First-principles data

an O vacancy near the interface of monoclinic-phase ZrO2(001) on an amorphous SiO2 layer (site 0.5 Å deep in the monoclinic ZrO2 layer from interface 2, with 1 Si and 2 Zr as bonding partners) was studied in TASK (remark: one site in one model; a nearby site is lower; a lower state of another sort isn't counted; the same calculation in HSE06 missed its lab check), where its transition level above valence band of monoclinic ZrO2 (+2/0) equals 3.74 eV.